Simulation summary

Formula	System	Functional	Remark	E<sub>seg</sub> vs. substitutional solute in bulk Ru (E<sub>seg</sub> < 0: segregation favored) [eV]
Co in hcp Ru at the symmetric tilt grain boundary with boundary plane (11-22) and rotation axis [1-100]	solute at the Ru site with the most free volume, 1 atom per 0.95 nm²	r2SCAN meta-GGA	this method missed its lab check	-0.05